Simulation summary

When nitrogen atom bound to the bare ruthenium(101̄0) surface (coverage 1.09 per nm²) is calculated with r²SCAN+rVV10, the shortest adsorbate–surface N–Ru distance is 1.91 Å.
When a Zn atom (neighbours O at 1.90, 1.96 and 1.98 Å; nearest metal Zn at 2.69 Å; 1.9 Å from the defect) at an O vacancy holding one H (charge 0; as H on metal; the missing O was bonded to 1 Ga and 3 Zn; nearest metals Zn at 1.5 Å, Zn at 1.9 Å, Zn at 2.3 Å, Ga at 2.5 Å and In at 3.6 Å) in a-In–Ga–Zn–O with cation ratio In:Ga:Zn = 1:3:6 is calculated with HSE06 on r²SCAN geometries (remark: a learned potential made the glass; it may ionize in a larger cell; this form is never the stable one in HSE06), the s contribution to the local spin moment in the PAW sphere is 0.057 electrons, the p spin population ρ_p inside the atom's PAW sphere is 0.060 electrons and the n_d↑ − n_d↓ in the atom's PAW sphere is 0.013 electrons.
When the reaction Si-H* + SiH3(NiPr2) → Si-SiH3* + HNiPr2 (ligand exchange on a hydrogen-ended surface) on Si(110), with one H on each top Si atom (1.25 nm² cell) is calculated with HSE06-D3(BJ)//r²SCAN+rVV10 (remark: not checked against measurements), the E_a from the adsorbed state is 0.99 eV, the transition-state energy relative to the separated reactants is 0.44 eV, the backward barrier from the adsorbed products is 0.91 eV and the overall kinetic barrier for reaction and desorption (largest cumulative climb between any state and a later one) is 0.99 eV.
We ran r²SCAN+rVV10 on Ta_3 cluster on 1L-MoSe₂ (lowest form found, unreacted with the surface) (remark: this method missed its lab check; rests on an intact structure that is metastable against reacting with the surface; the program warned about an electronic state) and found that its energy to remove one atom from the cluster as an isolated adatom is 4.23 eV.
When the etch step (*Ge)(*Si)SiH2 → the surface without it + SiH2(g) (SiH2 leaving; once the site has reacted with 1 H2) on hydrogen-passivated Si₀.₅Ge₀.₅(100)-2×1 surface with a single H bonded to every dimer atom (at the Si that starts bonded to H at 1.49, H at 1.49, Si at 2.35 and Ge at 2.39 Å, whose 2.39 Å bond breaks, whose 2.35 Å bond breaks, 1.22 nm² cell) is calculated with r²SCAN+rVV10 (remark: this method missed its lab check on barriers; no saddle was found; one random arrangement of the alloy), the activation energy is 4.79 eV.
When N on O's site next to W on In's site in bixbyite In2O3 (Ia-3) (charge +2, C1 symmetry) is calculated with RPBE at r²SCAN's lattice, the d(N–W) at the defect is 1.808 Å.
When a Cl atom occupying an O lattice site (Cl(O)) in monoclinic zirconium dioxide (on the 4e site with 3 Zr + 1 O neighbours at a mean 2.21 Å) is calculated with HSE06 (remark: a lower state may be missing; a further charge may be stable; this method missed its lab check), the upper limit of the stable charge-state range is 1 e and the lowest stable defect charge state is -1 e.
We ran r²SCAN on Sb on Nb's site in NbC (Fm-3m) (remark: not checked against measurements) and found that its heat of solution of antimony (references: bulk Sb and bulk Nb) is 6.11 eV.
When the gas-phase dissociative electron attachment e⁻ + SeMe(NEt2) → Se(NEt2) + CH3⁻ is calculated with PBE0-D3(BJ)//ωB97X-D3(BJ) (remark: not checked against measurements), the thermodynamic threshold energy at 0 K is 2.22 eV.
When the removal of one surface atom as AuF3(g) on initially unpassivated gold (100) surface with fluorine adsorbed to an areal density of 11.9 atoms/nm² (1.34 nm² cell) is calculated with rev-vdW-DF2//r²SCAN+rVV10 (remark: not checked against measurements; a rebuilt layer, which a real surface needn't reach; an upper bound), the ΔE_rem (minimum over sites found, any ligands supplied by the surface) is 2.70 eV.
When grain boundary diffusion of F along the Σ7 (321)[1̄11] symmetric tilt boundary in fcc Ir is calculated with RPBE (remark: the same calculation in r2SCAN missed its lab check), the activation energy Q for diffusion parallel to [1̄11], incl. any defect formation is 1.80 eV, the activation energy Q for diffusion parallel to [14̄5], incl. any defect formation is 2.13 eV, the minimum activation energy over directions, referenced to bulk diffusion is -1.01 eV and the E_a,gb(min) − E_a,bulk + ΔE_seg is -2.54 eV.
When Si substituting for Sc at the coincidence interface of Al3Sc(111) with Si-terminated 3C-SiC(111) (substituting for Sc 3.2 Å from the interface plane, one solute atom per 1.16 nm², matched at 4:13 surface cells, rotated by 13.9°, SiC strained by 4.1% and 4.1%) is calculated with r²SCAN (remark: not checked against measurements; an idealized interface, with no sites tried inside the SiC), the segregation energy relative to a substitutional site in bulk Al₃Sc (negative = favorable segregation) is -0.32 eV.
When the gas-phase ion-pair formation e⁻ + CoCp(CO)(NMe3) → Co(CO)(NMe3)⁺ + Cp⁻ + e⁻ is calculated with ωB97M-V//ωB97X-D3(BJ) (remark: not checked against measurements; the double hybrid and the other functionals disagree; a ground state's spin is unsure), the thermodynamic threshold energy at 0 K is 6.66 eV.
We ran r²SCAN on Ti substituting for Si at the coincidence interface of tetragonal WSi2(110) with N-terminated TiN(111) (one solute atom per 0.71 nm², matched at 4:9 surface cells, rotated by 0.2°, TiN strained by 1.2% and 0.4%) (remark: not checked against measurements; an idealized interface, with no sites tried inside the TiN; the fracture surfaces are metastable) and found that its free-surface segregation energy E_seg^FS (solute on the TiN fracture surface, referenced to a substitutional site in bulk WSi₂, negative if bound) is -2.90 eV.
We ran r²SCAN on an In atom (bonded to 5 O and 1 H; to 6 O without the defect; 2.00 Å from the defect) at an O vacancy holding two H (charge +2; as one H on metal and a hydroxyl; the missing O was bonded to 3 In; nearest metals In at 2.0 Å, In at 2.1 Å, In at 2.3 Å, Zn at 3.4 Å and In at 3.6 Å) in amorphous In-Zn-O with In:Zn = 5:1 (remark: such values missed their lab check, which had only other elements; a learned potential made the glass) and found that its quadrupole coupling constant C_Q of ¹¹⁵In is 69 MHz and its η (EFG) is 0.51.
We ran HSE06 on a F–La defect pair (F(O)–La(Al)) in sapphire (aluminum oxide) (in its lowest form at each charge) (remark: not checked against measurements) and found that its relaxation volume in charge state +1 with the Fermi level at the valence band maximum is 19.2 Å3, its relaxation volume (charge state +1, electron reservoir at the CBM) is 27.4 Å3, its sensitivity of the defect formation energy to biaxial tensile strain in the (001) plane, charge state +1, electron chemical potential at the VBM is -547 meV/%, its strain derivative of the defect formation energy for uniaxial stress along [100] (tensile strain positive), charge state +1, E_F at the VBM, minimum over defect orientations is -201 meV/% and its upper limit over orientations of the formation energy vs. tensile strain slope, uniaxial stress along [100], charge +1, Fermi energy at the valence band edge is -177 meV/%.
When a N–N defect pair (N(O)–N(O)) in HfO₂ (hafnia) (Pca2₁) (charge -1, spin 1/2, on the O site with 3 Hf at a mean 2.10 Å and the O site with 4 Hf at a mean 2.18 Å, about C1 symmetry, nucleus: Hf with 2 N at 2.10 to 2.15 Å and 5 O at 2.12 to 2.21 Å, 2.1 Å from the atom with the most spin) is calculated with DD-PBE0 on HSE06 geometries (remark: this charge is never the stable one; the electron may be partly the host's own; the isotropic part lacks core polarization), the isotropic hyperfine coupling constant of ¹⁷⁷Hf is -29.0 MHz and the ¹⁷⁷Hf anisotropic hyperfine parameter b (A∥ = a + 2b) is -0.36 MHz.
When the reaction Si-O + H2S → Si-SH + H-O of one molecule with one Si-O bond in P-doped silica glass (PSG, atomic P/Si = 1/8, Si₃₂P₄O₇₄ supercell) (at one 1.62 Å bond picked as typical, with the attacked Si bonded to 4 O, and the leaving O to 2 Si at an angle of 141° to the bond, with the molecule beside it, before it reacts) is calculated with r²SCAN+rVV10 (remark: the glass is a bond-switching model), the internuclear distance r between the attacked silicon and the leaving oxygen is 1.62 Å, the d(Si–S) between the attacked atom and the S from the molecule is 3.54 Å, the S(molecule)–H(transferred) distance is 1.33 Å and the O···H distance (leaving atom to transferred atom) is 2.35 Å.
We ran optB86b-vdW on r²SCAN geometries on Mo migration by the vacancy mechanism in Ru2Al3 (I4/mmm) (on Al's site, paired with a vacancy of Al, rich limits set by the pure elements or spontaneous vacancies, ignoring other compounds) (remark: the same calculation in r2SCAN missed its lab check; diffusion in real samples may be far faster) and found that its activation energy for diffusion including vacancy formation in the ruthenium-rich limit is 2.64 eV and its activation energy for diffusion including vacancy formation in the aluminum-rich limit is 3.76 eV.
When 2H-MoS2 (P63/mmc) with Te on 1% of the S sites (3.7×10²⁰ cm⁻³) (bulk layered crystal, periodic array of neutral dopants, at the undoped r2SCAN+rVV10 lattice, no spin-orbit coupling) is calculated with LAK on r²SCAN+rVV10 geometries (remark: not checked against measurements), the electron–dopant scattering potential (rms matrix element × cell volume) for states 0.79 Å⁻¹ apart and 0.01 eV from the band edge is 3 eV Å³.
We ran r²SCAN-D4//ωB97X-D3(BJ) on the reaction ZrF₄(PH₃)(g) + e⁻ → ZrF₃(PH₃)⁻(g, weakly bound fragment complex) + F(g) (remark: not checked against measurements; another form is lower in this method) and found that its thermodynamic threshold energy at 0 K is 6.12 eV.
We ran r²SCAN-D4/SMD//B3LYP-D4 on the aqueous cleavage of the Zr-O bond of Zr(OH)3-OSi(OH)3 (a cluster model of a silicate of Zr) by H2O2 (keeping its O-O bond) (3 further explicit waters, etchant at 1 mol/L, a path on which the metal first binds the new group) (remark: this method missed its lab check; includes the metal's uptake of water; the metal may hold too few waters; forms with a further bridge, which can be much lower, were left out) and found that its free energy of the pre-reaction complex with respect to the isolated reactants at 25 °C is -42.0 kJ/mol and its Gibbs free energy of TS3 (2 H transfers) relative to the separated reactants at 25 °C is -47.4 kJ/mol.
We ran rev-vdW-DF2 on the band of the O-H stretch of OH bonded to Si (one mode per cell) at the reacting site before the step O-SiMe3* + HfCl4 → O-HfCl3* + SiMe3Cl (earlier: SiMe3(NMe2) binds at O-H and loses NMe2 as HNMe2) on hydroxylated α-cristobalite SiO₂(101) (single silanols, 4.9 OH/nm²) (1.6 nm² cell) (remark: such values missed their lab check in r2SCAN+rVV10) and found that its ω_harm is 3653 1/cm.
We ran r²SCAN on Re on W's site in amorphous W50Si20N30 (mean over sites) (remark: not checked against measurements; a learned potential made the glass) and found that its E_sub with μ_Re and μ_W set to the bulk elements is 0.36 eV.
We ran HSE06 on an Au atom occupying an Al lattice site (Au(Al)) in Al₃YN₄ (Cm) (an ordered alloy, on the 2a site with 4 N neighbours at a mean 1.96 Å) (remark: a charge may not be stable; the carriers may be the host's own; a further charge may be stable) and found that its upper limit of the stable charge-state range is 4 e.
When the band of the N-C stretch of CH3 bonded to N (mixed with the C-C stretch of CH3 bonded to C; the lower in wavenumber of 2 such; one mode per cell) at the reacting site after the step O-H* + Hf(NEtMe)4 → O-Hf(NEtMe)3* + HNEtMe on (2×1)-reconstructed Ge(100) surface with each dimer capped by one OH and one H and all OH on the same side of the row (1.3 nm² cell) is calculated with rev-vdW-DF2 (remark: the product may have lower forms), the ⟨d⟩ of the stretching bonds is 1.458 Å.
When a zero-bias junction of FE HfO₂(001) (Pca2_1) with Ti-terminated TiN(111) on both sides (8 cation planes thick, rock-salt TiN strained to fit the film, abrupt single-domain model, polarization counted from cubic fluorite, with 1 O added for each outermost cation at its top interface, polarized toward the top interface) is calculated with LDA on r²SCAN+rVV10 geometries (remark: not checked against measurements; includes any change in the interface's reconstruction), the energy relative to the stoichiometric interface (O₂ reference at 0 K, uncorrected) is -5.69 eV per O added.
When an unsupported nanowire of diameter 0.79 nm with its axis along [110], made of TaC (tantalum carbide) (Fm3̄m) (14 atoms per repeat, as Ta7C7) is calculated with RPBE on rescaled r²SCAN geometries (remark: not checked against measurements), the energy ΔE above the bulk crystalline phase (T = 0 K) is 1.054 eV/atom and the excess energy normalized by the nominal surface area at 0 K is 2.97 J/m^2.
We ran DD-RSH-CAM on interstitial Ar in cubic BAs (F-43m) and found that its minimum Ar–B interatomic distance in charge state +1 is 1.87 Å and its minimum Ar–B interatomic distance in charge state 0 is 1.83 Å.
We ran ωB97M-V//ωB97X-D3(BJ) on the gas-phase oxidative addition Ru(cod)(CO)2 + H2O → RuH(cod)(OH)(CO)2 (cod: 1,5-cyclooctadiene) (remark: this method missed its lab check on transition metals' reaction enthalpies) and found that its H(products) − H(reactants) at 298 K is -36.4 kJ/mol, its Gibbs free energy of the products relative to the reactants at 100 °C and 1 bar is 21.7 kJ/mol, its Gibbs free energy of the products relative to the reactants at 200 °C and 1 bar is 37.1 kJ/mol, its Gibbs free energy of the products relative to the reactants at 300 °C and 1 bar is 52.3 kJ/mol and its Gibbs free energy of the products relative to the reactants at 400 °C and 1 bar is 67.2 kJ/mol.
When the post-reaction complex for the gas-phase ligand metathesis VCl₄ + AlH(CH₃)₂ → VHCl₃ + Al(CH₃)₂Cl (doublet) is calculated with PBE0-D3(BJ)//ωB97X-D3(BJ) (remark: not checked against measurements), the 298 K enthalpy referenced to the isolated reactants is -125.3 kJ/mol.
When thermal ALD of HfSi on Si-terminated HfSi(210) (axes b < c < a) from Hf(CH3O)(MeCp)2(CH3), then SiH3Cl (doses: 10 Pa for 2 s then 100 Pa for 10 s, with 5 s purges) is calculated with a mean-field microkinetic model on optB88-vdW//rev-vdW-DF2 (worse than guessing on published processes) (remark: this model missed its lab check; the model has no sink for the precursor's carbon, so any that stays limits growth; no growth of HfSi, with solid SiC favoured; that may be false, as this functional puts deposition too far uphill), the net Hf gain per ALD cycle at a substrate temperature of 400 °C is 0.00 atoms/nm² and the net Si gain per ALD cycle at a substrate temperature of 400 °C is 0.00 atoms/nm².